First-principles data

[rev-vdW-DF2 on r2SCAN+rVV10 geometries] non-crystalline LaAlO3, reaction Al-O + H2 → Al-H + H-O of one molecule with one Al-O bond, for cleavage of one typical Al–O bond of length 1.78 Å, Al center bound to 4 O, departing O bound to 2 Al and 1 La, angles at O of 114° and 122° to the bond (remark: barely checked against measurements; a learned potential made the glass; other bonds change too; probably about 0.2 eV too low, to judge by coupled cluster on molecules; the search is unsure in glasses with a metal): transition-state energy relative to the gas-phase molecule and pristine glass = 2.12 eV
[rev-vdW-DF2 on r2SCAN+rVV10 geometries] non-crystalline As2Se3, reaction As-As + HCl → As-Cl + H-As of one molecule with one As-As bond, arithmetic mean across 3 typical bonds (remark: barely checked against measurements; a learned potential made the glass; probably about 0.2 eV too low, to judge by coupled cluster on molecules; many such bonds gave no path; at some sites the attacked bond doesn't fully break): transition-state energy relative to the gas-phase molecule and pristine glass = 0.97 eV, energy barrier relative to the most stable pre-reaction complex at the bond = 1.10 eV
[r2SCAN on r2SCAN+rVV10 geometries] non-crystalline Al2SiO5, reaction Al-O + HBr → Al-Br + H-O of one molecule with one Al-O bond, for one representative 1.81 Å Al–O bond, attacked Al coordinated by 4 O, leaving O by 3 Al, at 110° and 115° to the breaking bond (remark: barely checked against measurements; a learned potential made the glass; other bonds change too; probably about 0.2 eV too low, to judge by coupled cluster on molecules; the search is unsure in glasses with a metal; the attacked bond doesn't fully break): transition-state energy relative to the gas-phase molecule and pristine glass = 3.43 eV, energy barrier relative to the most stable pre-reaction complex at the bond = 1.20 eV
[rev-vdW-DF2 on r2SCAN+rVV10 geometries] a-Si:H supercell of composition H12Si108 (hydrogen atomic fraction 10%), reaction Si-Si + HCl → Si-Cl + H-Si of one molecule with one Si-Si bond, single site chosen for low TS energy: bond length 2.33 Å, attacked Si bound to 4 Si, leaving Si bound to 4 Si at 89°, 111° and 134° to the reacting bond (remark: barely checked against measurements; a learned potential made the glass; other bonds change too; some cells of the glass have a lower form; probably about 0.2 eV too low, to judge by coupled cluster on molecules): transition-state energy relative to the gas-phase molecule and pristine glass = 0.08 eV
[rev-vdW-DF2//r2SCAN+rVV10] Si(100)-(2×1) slab fully Cl-capped at the dimers, one Cl per dimer atom, etch step (*Si)2SiCl2 + Br(g) → (*Si)SiBrCl2 + *Si• (Br• breaking the Si-Si back bond; once the site has reacted with 1 Cl2), A = 1.18 nm² per surface cell (remark: r2SCAN+rVV10 missed its lab check on barriers; includes the strain of a crowded layer; semilocal DFT tends to lower or remove radicals' barriers; the path was followed in a higher electronic state; without the halogen atom's spin-orbit coupling): apparent activation barrier relative to the separated reactants = -0.34 eV
[PBE0-D3(BJ) on r2SCAN+rVV10 geometries] amorphous SnO2, reaction Sn-O + H2O → Sn-OH + H-O of one molecule with one Sn-O bond, at one 2.04 Å bond picked as typical, with the attacked Sn bonded to 7 O, and the leaving O to 3 Sn at angles of 109° and 133° to the bond (remark: barely checked against measurements; a learned potential made the glass; probably about 0.2 eV too low, to judge by coupled cluster on molecules; the search is unsure in glasses with a metal): transition-state energy relative to the gas-phase molecule and pristine glass = 2.48 eV
[r2SCAN+rVV10] amorphous GeSe2, reaction Ge-Se + HBr → Ge-Br + H-Se of one molecule with one Ge-Se bond, mean over 3 typical bonds (remark: barely checked against measurements; a learned potential made the glass; probably about 0.2 eV too low, to judge by coupled cluster on molecules; at some sites the attacked bond doesn't fully break; at some sites a higher saddle may lie on the way): transition-state energy relative to the gas-phase molecule and pristine glass = 0.99 eV, energy barrier relative to the most stable pre-reaction complex at the bond = 0.93 eV
[r2SCAN+rVV10] non-crystalline Zr2Al2O7, reaction Al-O + H2 → Al-H + H-O of one molecule with one Al-O bond, one site chosen for a low-lying TS, bond length 1.81 Å, attacked Al neighbors: 5 O, leaving O neighbors: 1 Al + 2 Zr, angles to the bond: 101°, 125° (remark: barely checked against measurements; a learned potential made the glass; other bonds change too; probably about 0.2 eV too low, to judge by coupled cluster on molecules; the search is unsure in glasses with a metal; the attacked bond doesn't fully break): transition-state energy relative to the gas-phase molecule and pristine glass = 1.37 eV, energy barrier relative to the most stable pre-reaction complex at the bond = 0.80 eV
[PBE0-D3(BJ) on r2SCAN+rVV10 geometries] amorphous Si2N2O, reaction Si-O + H2S → Si-SH + H-O of one molecule with one Si-O bond, at one 1.63 Å bond picked for a low transition state, with the attacked Si bonded to 3 O and 1 N, and the leaving O to 2 Si at an angle of 122° to the bond (remark: barely checked against measurements; a learned potential made the glass; probably about 0.2 eV too low, to judge by coupled cluster on molecules; the attacked bond doesn't fully break): transition-state energy relative to the gas-phase molecule and pristine glass = 1.04 eV, energy barrier relative to the most stable pre-reaction complex at the bond = 1.14 eV
[RPBE//r2SCAN+rVV10] hydroxylated α-cristobalite SiO2(101) with 4.9 single silanols per nm², etch step (*O)3Si(OH) + HF(g) + NH3(g) → (*O)3SiF + H2O(g) + NH3(g) (HF replacing OH, with NH3 as the proton's relay), A = 1.63 nm² per surface cell (remark: r2SCAN+rVV10 missed its lab check on barriers; a higher saddle may lie on the way; the saddle covers only a later part of the step): apparent activation barrier relative to the separated reactants = 0.17 eV
[rev-vdW-DF2 on r2SCAN+rVV10 geometries] non-crystalline TiO2, reaction Ti-O + HCl → Ti-Cl + H-O of one molecule with one Ti-O bond, one bond selected for low ETS, r = 1.92 Å, CN(attacked Ti) = 5 O, CN(leaving O) = 3 Ti, θ(Ti–O–Ti) = 101° and 131° relative to the bond (remark: barely checked against measurements; a learned potential made the glass; probably about 0.2 eV too low, to judge by coupled cluster on molecules; the search is unsure in glasses with a metal; the attacked bond doesn't fully break): transition-state energy relative to the gas-phase molecule and pristine glass = 0.44 eV
[r2SCAN+rVV10] non-crystalline La2Si2O7, reaction La-O + H2S → La-SH + H-O of one molecule with one La-O bond, min. found across such bonds (remark: barely checked against measurements; a learned potential made the glass; probably about 0.2 eV too low, to judge by coupled cluster on molecules; the search is unsure in glasses with a metal; the molecule may have easier ways to react; the attacked bond doesn't fully break): transition-state energy relative to the gas-phase molecule and pristine glass = -0.48 eV